Calculated properties

Within DFT (PBEsol), Hf4Ta2GaC5 [P63/mmc] (partner: Cu(111)) is found to have a PBEsol work of adhesion Wad of the interface with Cu(111) of 4.16 J/m².